Hf1 Se1 Te1 [P3m1, no. 156], at p = 1.5 GPa
functional: sX-LDA
average DOS within approximately ±0.2 eV of the Fermi level: 0.208 states/eV per atom

Pd5 Ti3 [P4/mmm, no. 123]
functional: r²SCAN+SOC
average DOS within approximately ±0.2 eV of the Fermi level: 0.620 states/eV per atom

SrAg3Si2 [P6/mmm]
functional: HSE06 hybrid DFT
average DOS within approximately ±0.2 eV of the Fermi level: 0.437 states/eV per atom

B2 Ir1 Ti2 [P4/mbm, no. 127]
functional: TPSS
average DOS within approximately ±0.2 eV of the Fermi level: 0.443 states/eV per atom

In1 Ni2 Sn1 [P4/mmm, no. 123]
functional: LDA (VWN)
average DOS within approximately ±0.2 eV of the Fermi level: 0.336 states/eV per atom
average v$_F$: 7.131 10⁵ m/s

TiZrSnC [P-6m2]
functional: r²SCAN+SOC
average DOS within approximately ±0.2 eV of the Fermi level: 0.421 states/eV per atom

Al1 Mo1 Pd6 [P4/mmm, no. 123]
functional: r²SCAN+rVV10
average DOS within approximately ±0.2 eV of the Fermi level: 0.476 states/eV per atom
spin polarisation of the electronic states near the Fermi level: 55.12 %
largest on-site spin moment: 1.028 μB

PtAu3 [P-6m2]
functional: optPBE-vdW
average DOS within approximately ±0.2 eV of the Fermi level: 0.398 states/eV per atom
average v$_F$: 8.849 10⁵ m/s
polarization-averaged intraband plasma energy: 6.971 eV
ħω_p,ab: 7.338 eV
Drude plasma frequency for light polarized along c: 6.170 eV
ρ$_{0λ}$ averaged over transport directions: 9.359 10⁻¹⁶ Ω m²

CuSn2 [Fm-3m]
functional: MS-B86bl
remark: doubtful
average DOS within approximately ±0.2 eV of the Fermi level: 0.492 states/eV per atom
average v$_F$: 10.86 10⁵ m/s

Mo2Si [P-3m1]
functional: r2SCAN meta-GGA
average DOS within approximately ±0.2 eV of the Fermi level: 0.601 states/eV per atom
average v$_F$: 5.838 10⁵ m/s
polarization-averaged intraband plasma energy: 6.762 eV
ħω_p,ab: 6.211 eV
Drude plasma frequency for light polarized along c: 7.748 eV
ρ$_{0λ}$ averaged over transport directions: 7.721 10⁻¹⁶ Ω m²

MoWGe4 [Cmmm]
functional: r2SCAN meta-GGA
average DOS within approximately ±0.2 eV of the Fermi level: 0.180 states/eV per atom

Co1 In2 [I4/mcm, no. 140]
functional: LDA (VWN)
remark: doubtful
average DOS within approximately ±0.2 eV of the Fermi level: 0.738 states/eV per atom

Ni1 Sn1 [P2$_1$3, no. 198]
functional: r2SCAN meta-GGA
average DOS within approximately ±0.2 eV of the Fermi level: 0.400 states/eV per atom

BaRuAs [P4/nmm], +2% biaxial strain in the (001) plane, other dimensions held
functional: LDA+SOC
average DOS within approximately ±0.2 eV of the Fermi level: 0.672 states/eV per atom

LaFeIrSi2 [I-4m2]
functional: TM
average DOS within approximately ±0.2 eV of the Fermi level: 0.529 states/eV per atom

Ti5W [P-1]
functional: OFR2
average DOS within approximately ±0.2 eV of the Fermi level: 1.269 states/eV per atom